DFT results

InGaSSe in P3m1, sheet, 2 layers by r2SCAN+D3(BJ) (remark: doubtful) → electron affinity 4.45 eV